First-principles data

Compound; Case; Method; Remark; Mean energy of the lowest majority-spin Ce f level in the conduction band (above the valence band edge) [eV]; Bottom of the lowest majority-spin Ce f level in the conduction band (above the valence band edge) [eV]; Top of the lowest majority-spin Ce f level in the conduction band (above the valence band edge) [eV]; Filling of the lowest majority-spin Ce f level in the conduction band [%]; Share on Ce of the lowest majority-spin Ce f level in the conduction band [%]
MgZnO2 in space group Pmc2₁ with 3.12% Ce substitution on the Mg sublattice, 6.6×10²⁰ cm⁻³; ordered alloy, periodic array of neutral dopants, at the undoped r2SCAN lattice, no spin-orbit coupling; TASK on r2SCAN geometries; not checked against measurements; 3.94; 3.94; 3.94; 100; 99